Simulation summary

| crystal | symmetry | theory | ΔE_f [eV per atom] |
|---|---|---|---|
| Ag2ZnF4 | Fd-3m | DFT (r2SCAN) | -1.71 |
| HgCdBe3Se5 | C2221 | DFT (r2SCAN) | -0.72 |
| Nb2Ag2Hg7Pb5S4 | P3m1 | DFT (r2SCAN) | -0.34 |
| Co3RuPd2 | P21/m | DFT (r2SCAN) | 0.12 |